DFT results

crystal	space group	system	functional	result
orthorhombic FeS$_{2}$	-	reaction: release_Fe	the RPA on a reaction (on r2SCAN's orbitals)	energy to give off solid Fe by the RPA 1.69 eV per Fe atom
tetragonal ZnBeGe$_{2}$N$_{4}$	I-4, #82	-	DD-r2SCANH with spin-orbit coupling	theoretical band gap 4.36 eV
monoclinic Y$_{3}$HfN$_{4}$	C2/m, #12	-	r2SCAN	bulk modulus 194 GPa
tetragonal ordered ZnSe$_{0.5}$S$_{0.5}$	P-4m2, #115	-	HSE06	theoretical band gap 2.68 eV